Be3ZnTe2S2 (No. 35) by r2SCAN -> longitudinal wave velocity of the polycrystalline aggregate 5.482 km/s, polycrystalline shear wave velocity 3.205 km/s, Debye temperature from elastic constants 392.3 K
Y4Au6SiGe (No. 42) by r2SCAN (remark: doubtful: the cell and its end members may not have kept one structure) -> ΔH_mix relative to Y2Au3Ge (Pmm2) and Y2Au3Si (Pmm2) -1.009 meV atom⁻¹
Pt7Sn3 (No. 12) by PBEsol -> formation energy per atom -0.4 eV/atom
Sc2Ag2SnS6 (No. 12), neutral S-on-Ag antisite, simulation box of 33 atoms by HSE06 -> theoretical largest energy gap near the Fermi level 1.195 eV, theoretical occupied-unoccupied gap 0.000 eV
PtAl4Si (No. 123), neutral Si vacancy, simulation box of 24 atoms by LDA -> DOS within ~0.4 eV of E_F 0.310 states/eV per atom
ScZr2Zn5 (100) surface (No. 139), 4.4-Å-thick slab by r2SCAN -> average nearest-neighbor distance 2.695 Å, film thickness (nucleus to nucleus) 2.612 Å, separation of the closest pair of atoms 2.688 Å
Mo2P3 (No. 38) by r2SCAN -> length of lattice vector a 8.198 Å, unit cell dimension b 3.313 Å, cell parameter along the c axis 5.735 Å, density ρ 6.072 g cm⁻³, average nearest-neighbor distance 2.323 Å, mean nearest-neighbour (NN) distance of phosphorus for a coordination number of 4 2.386 Å
H2HgNCl (No. 51), neutral H self-interstitial, 40-atom cell, μ_i = μ_i(pure element) by PET-OMat-S+D3(BJ) (machine-learned potential) -> energy of formation -0.3 eV